First-principles data

BLYP run on CdPbS2 (P-4m2), on the lattice of CdHgS2 finished: theoretical smallest direct gap = 1.488 eV